Calculated properties

- bare W(110) versus amorphous Si3N4 with 4.3 NH2 and 4.3 NH per nm², initial uptake of MoCl5 after the inhibitor isopropanol (100 Pa; a layer with a one-molecule gap in each cell wherever it stays), precursor partial pressure 10 Pa: transition-state theory on r²SCAN+rVV10 (no better than guessing on published processes) (remark: this method missed its lab check on sticking probabilities; first steps on ideal surfaces, not a film's selectivity; one patch of a glass that a learned potential made; the slab has a lower form; this approach missed its lab check on selectivity; uptake on Si3N4 is rough; uptake on W(110) is rough) log10(R_W(110)/R_Si3N4) for uptake at 250 °C 0.0, log10(R_W(110)/R_Si3N4) for uptake at 400 °C 0.1, log10(R_W(110)/R_Si3N4) for uptake at 550 °C 0.5